- cubic BAs (space group F-43m), O on As's site, charge -1, 2 unpaired electrons, O relaxed off the site, no free-carrier scattering, 1e20 defects/cm³: r2SCAN + T-matrix and Boltzmann transport (remark: this method missed its lab check on dopants that give free carriers; leaves out scattering by the defect's spin or reorientation) lattice thermal conductivity κ_L at 300 K for a boundary mean free path of 20 nm 16.4 W/m·K, lattice thermal conductivity κ_L at 300 K for a boundary mean free path of 100 nm 36.4 W/m·K, lattice thermal conductivity κ_L at 300 K for a boundary mean free path of 1000 nm 61.8 W/m·K
- β-gallium(III) oxide, titanium incorporated on the gallium sublattice (Ti_{Ga}), Ga_oct site, charge state +1, n_def = 1 × 10²⁰ cm⁻³, scattering by free carriers not included, isotropic average: PBEsol (partly with r2SCAN force constants) + T-matrix and Boltzmann transport (remark: the same calculation in r2SCAN missed its lab check on dopants that give free carriers; the defect's scattering is probably a little low; the change in the bonds probably reaches beyond the atoms calculated) lattice thermal conductivity κ_L at 300 K for a boundary mean free path of 20 nm 5.56 W/m·K, lattice thermal conductivity κ_L at 300 K for a boundary mean free path of 100 nm 9.01 W/m·K, lattice thermal conductivity κ_L at 300 K for a boundary mean free path of 1000 nm 13.5 W/m·K
- alpha-aluminum oxide (space group #167), nitrogen interstitial defect (N_{i}), charge state -3, free-carrier scattering neglected, defect concentration 1 × 10²⁰ cm⁻³, directionally averaged: r2SCAN + T-matrix and Boltzmann transport (remark: this method missed its lab check on dopants that give free carriers; the defect's scattering is probably a little low) lattice thermal conductivity κ_L at 300 K for a boundary mean free path of 20 nm 9.94 W/m·K, lattice thermal conductivity κ_L at 300 K for a boundary mean free path of 100 nm 15.4 W/m·K, lattice thermal conductivity κ_L at 300 K for a boundary mean free path of 1000 nm 23.1 W/m·K
- gallium(III) nitride (GaN), silicon incorporated on the gallium sublattice (Si_{Ga}), +1 charge state, excluding phonon scattering by free carriers, isotropic average: HSE06 (partly with r2SCAN force constants) + T-matrix and Boltzmann transport (remark: the same calculation in r2SCAN missed its lab check on dopants that give free carriers; the defect's scattering is probably a little low) lattice thermal conductivity at 300 K for a defect concentration of 1 × 10¹⁷ cm⁻³ 238 W/m·K, lattice component of the thermal conductivity at 300 K with 1 × 10¹⁸ defects per cm³ 237 W/m·K, phonon contribution to the thermal conductivity at 300 K with 1 × 10¹⁹ defects per cm³ 223 W/m·K, κ_L at 300 K with 1 × 10²⁰ defects/cm³ 166 W/m·K, κ_ph (T = 300 K, n_def = 1 × 10²¹ cm⁻³) 82.5 W/m·K
- indium(III) phosphide (InP), vanadium incorporated on the indium sublattice, neutral charge state, spin moment 2 μ_B, defect density 1×10²⁰ cm⁻³: r2SCAN + T-matrix and Boltzmann transport (remark: this method missed its lab check; leaves out scattering by the defect's spin or reorientation) LTC at 300 K with the defect modelled solely by its mass difference ΔM 40.3 W/m·K, LTC at 300 K with the defect modelled solely by changes in interatomic force constants 44.6 W/m·K
- magnesia (MgO), boron incorporated on the magnesium sublattice (B_{Mg}), charge state +1, off-center B, free-carrier scattering neglected, defect concentration 1×10²⁰ cm⁻³: r2SCAN + T-matrix and Boltzmann transport (remark: this method missed its lab check on dopants that give free carriers) LTC at 300 K with the defect modelled solely by its mass difference ΔM 51.4 W/m·K
- rhombohedral indium gallium zinc oxide (ZnInGaO4) (space group #160), phosphorus incorporated on the oxygen sublattice (P_{O}), ordered crystal model, O site in a 3 Ga/1 Zn coordination shell, off-centre relaxation of P, defect charge q = +1, N_def = 1×10^20 cm^-3, phonon-electron scattering omitted: PBEsol (partly with r2SCAN force constants) + T-matrix and Boltzmann transport (remark: the same calculation in r2SCAN missed its lab check on dopants that give free carriers; the defect's scattering is probably a little low; the real, disordered material conducts heat much less well) κ_L (⊥ c, 300 K) 18.7 W/m·K, κ_L ∥ c at 300 K 15.3 W/m·K
- zinc-blende GaAs (space group F-43m), interstitial Li, charge +1, no free-carrier scattering, 1e20 defects/cm³: PBEsol (partly with r2SCAN force constants) + T-matrix and Boltzmann transport (remark: the same calculation in r2SCAN missed its lab check on dopants that give free carriers; the defect's scattering is probably a little low) lattice thermal conductivity κ_L at 300 K for a boundary mean free path of 20 nm 5.32 W/m·K, lattice thermal conductivity κ_L at 300 K for a boundary mean free path of 100 nm 11.3 W/m·K, lattice thermal conductivity κ_L at 300 K for a boundary mean free path of 1000 nm 21.5 W/m·K
- 3C-silicon carbide (space group #216), calcium incorporated on the carbon sublattice (Ca_{C}), 1×10²⁰ defects per cm³ in the +3 charge state, 1 unpaired spin each, Ca displaced from the lattice site, without phonon-carrier scattering: r2SCAN + T-matrix and Boltzmann transport (remark: this method missed its lab check on dopants that give free carriers; leaves out scattering by the defect's spin or reorientation; may not be converged in the phonon mesh) LTC at 300 K with the defect modelled solely by its mass difference ΔM 340 W/m·K
- zinc-blende GaP (space group F-43m), interstitial Zn, charge +2, no free-carrier scattering, 1e20 defects/cm³: HSE06 (partly with r2SCAN force constants) + T-matrix and Boltzmann transport (remark: the same calculation in r2SCAN missed its lab check on dopants that give free carriers; the defect's scattering is probably a little low) lattice thermal conductivity κ_L at 300 K for a boundary mean free path of 20 nm 5.94 W/m·K, lattice thermal conductivity κ_L at 300 K for a boundary mean free path of 100 nm 12.1 W/m·K, lattice thermal conductivity κ_L at 300 K for a boundary mean free path of 1000 nm 23.1 W/m·K
- C (space group Fd-3m), interstitial B, neutral, 1 unpaired electron, 1e20 defects/cm³: r2SCAN + T-matrix and Boltzmann transport (remark: this method missed its lab check; leaves out scattering by the defect's spin or reorientation) κ_L (300 K, massless defect, IFC perturbation only) 653 W/m·K
- aluminum nitride (AlN), lead incorporated on the aluminum sublattice (Pb_{Al}), charge state -1, free-carrier scattering neglected, defect concentration 1 × 10²⁰ cm⁻³, directionally averaged: PBEsol (partly with r2SCAN force constants) + T-matrix and Boltzmann transport (remark: the same calculation in r2SCAN missed its lab check on dopants that give free carriers; the defect's scattering is probably a little low) lattice thermal conductivity κ_L at 300 K for a boundary mean free path of 20 nm 25.9 W/m·K, lattice thermal conductivity κ_L at 300 K for a boundary mean free path of 100 nm 49.0 W/m·K, lattice thermal conductivity κ_L at 300 K for a boundary mean free path of 1000 nm 67.0 W/m·K
- beta-Si3N4 (space group P63/m), C on N's site, 2c (on the threefold axis) N site, charge -1, no free-carrier scattering, 1e20 defects/cm³, averaged over directions: r2SCAN + T-matrix and Boltzmann transport (remark: this method missed its lab check on dopants that give free carriers; the defect's scattering is probably a little low; the change in the bonds probably reaches beyond the atoms calculated; this method makes the pure crystal's conductivity far too high) lattice thermal conductivity κ_L at 300 K for a boundary mean free path of 20 nm 23.7 W/m·K, lattice thermal conductivity κ_L at 300 K for a boundary mean free path of 100 nm 59.7 W/m·K, lattice thermal conductivity κ_L at 300 K for a boundary mean free path of 1000 nm 124 W/m·K
- gallium antimonide (GaSb), phosphorus incorporated on the gallium sublattice (P_{Ga}), charge state 0, 1×10²⁰ defects per cm³: PBEsol (partly with r2SCAN force constants) + T-matrix and Boltzmann transport (remark: the same calculation in r2SCAN missed its lab check; rough, as its electronic state depends on the k-points; the host's gap nearly or wholly closes in this functional; the force constants are rough) lattice thermal conductivity κ_L at 300 K for a boundary mean free path of 20 nm 3.09 W/m·K, lattice thermal conductivity κ_L at 300 K for a boundary mean free path of 100 nm 5.32 W/m·K, lattice thermal conductivity κ_L at 300 K for a boundary mean free path of 1000 nm 7.79 W/m·K
- diamond-cubic Ge (space group Fd-3m), Ti on Ge's site, neutral, 1e20 defects/cm³: PBEsol (partly with r2SCAN force constants) + T-matrix and Boltzmann transport (remark: the same calculation in r2SCAN missed its lab check; from a small supercell, whose images affect the defect strongly; the host's gap nearly or wholly closes in this functional) lattice thermal conductivity κ_L at 300 K for a boundary mean free path of 20 nm 5.44 W/m·K, lattice thermal conductivity κ_L at 300 K for a boundary mean free path of 100 nm 9.45 W/m·K, lattice thermal conductivity κ_L at 300 K for a boundary mean free path of 1000 nm 14.5 W/m·K
- zinc(II) oxide (ZnO), sodium incorporated on the zinc sublattice (Na_{Zn}), -1 charge state, excluding phonon scattering by free carriers, isotropic average: r2SCAN + T-matrix and Boltzmann transport (remark: this method missed its lab check on dopants that give free carriers; the defect's scattering is probably a little low) lattice thermal conductivity at 300 K for a defect concentration of 1 × 10¹⁷ cm⁻³ 48.1 W/m·K, lattice component of the thermal conductivity at 300 K with 1 × 10¹⁸ defects per cm³ 48.0 W/m·K, phonon contribution to the thermal conductivity at 300 K with 1 × 10¹⁹ defects per cm³ 47.0 W/m·K, κ_L at 300 K with 1 × 10²⁰ defects/cm³ 39.7 W/m·K, κ_ph (T = 300 K, n_def = 1 × 10²¹ cm⁻³) 19.5 W/m·K
- zinc-blende Ge0.5Si0.5, copper incorporated on the germanium sublattice (Cu_{Ge}), ordered model, q = -1, n_def = 1×10²⁰ cm⁻³, without phonon-carrier scattering: r2SCAN + T-matrix and Boltzmann transport (remark: this method missed its lab check on dopants that give free carriers; rough, as its electronic state depends on the k-points; the real, disordered material conducts heat much less well; sensitive to a small gap between the defect's levels) LTC at 300 K with the defect modelled solely by its mass difference ΔM 124 W/m·K, LTC at 300 K with the defect modelled solely by changes in interatomic force constants 29.0 W/m·K
- monoclinic HfO2 (space group P21/c), vacancy on O's site, threefold O site, neutral, averaged over directions: PBEsol (partly with r2SCAN force constants) + T-matrix and Boltzmann transport (remark: the same calculation in r2SCAN missed its lab check; the host's anharmonic force constants fit less well than usual; a lower structure may have been missed; this charge state may not be the stable one) lattice thermal conductivity at 300 K for a defect concentration of 1 × 10¹⁷ cm⁻³ 13.1 W/m·K, lattice component of the thermal conductivity at 300 K with 1 × 10¹⁸ defects per cm³ 13.1 W/m·K, phonon contribution to the thermal conductivity at 300 K with 1 × 10¹⁹ defects per cm³ 12.9 W/m·K, κ_L at 300 K with 1 × 10²⁰ defects/cm³ 11.5 W/m·K, κ_ph (T = 300 K, n_def = 1 × 10²¹ cm⁻³) 7.27 W/m·K
- silicon (Si), carbon interstitial defect (C_{i}), charge state q = 0: PBEsol (partly with r2SCAN force constants) + T-matrix and Boltzmann transport (remark: the same calculation in r2SCAN missed its lab check; rough, as it's largely extrapolated to long waves; rough, as its electronic state depends on the k-points; rough, as it relaxed to another structure than r2SCAN's; that move may be an artifact of one k-point; rough, as its distortion may be an artifact of one k-point) κ_ph (T = 300 K, n_def = 1 × 10²¹ cm⁻³) 15.7 W/m·K
- zinc-blende aluminium phosphide (space group #216), copper incorporated on the aluminum sublattice (Cu_{Al}), charge state -2, free-carrier scattering neglected: r2SCAN + T-matrix and Boltzmann transport (remark: this method missed its lab check on dopants that give free carriers; the defect's scattering is probably a little low) lattice thermal conductivity at 300 K for a defect concentration of 1 × 10¹⁷ cm⁻³ 106 W/m·K, lattice component of the thermal conductivity at 300 K with 1 × 10¹⁸ defects per cm³ 104 W/m·K, phonon contribution to the thermal conductivity at 300 K with 1 × 10¹⁹ defects per cm³ 89.8 W/m·K, κ_L at 300 K with 1 × 10²⁰ defects/cm³ 50.5 W/m·K, κ_ph (T = 300 K, n_def = 1 × 10²¹ cm⁻³) 20.0 W/m·K
- rutile GeO2 (space group P42/mnm), P on Ge's site, charge +1, no free-carrier scattering, 1e20 defects/cm³: PBEsol (partly with r2SCAN force constants) + T-matrix and Boltzmann transport (remark: the same calculation in r2SCAN missed its lab check on dopants that give free carriers; the defect's scattering is probably a little low) κ_L (⊥ c, 300 K) 33.0 W/m·K, κ_L ∥ c at 300 K 53.2 W/m·K
- aluminum antimonide (AlSb), gallium incorporated on the aluminum sublattice (Ga_{Al}), charge state q = 0: PBEsol (partly with r2SCAN force constants) + T-matrix and Boltzmann transport (remark: the same calculation in r2SCAN missed its lab check) lattice thermal conductivity at 300 K for a defect concentration of 1 × 10¹⁷ cm⁻³ 40.8 W/m·K, lattice component of the thermal conductivity at 300 K with 1 × 10¹⁸ defects per cm³ 40.7 W/m·K, phonon contribution to the thermal conductivity at 300 K with 1 × 10¹⁹ defects per cm³ 39.8 W/m·K, κ_L at 300 K with 1 × 10²⁰ defects/cm³ 33.7 W/m·K, κ_ph (T = 300 K, n_def = 1 × 10²¹ cm⁻³) 18.6 W/m·K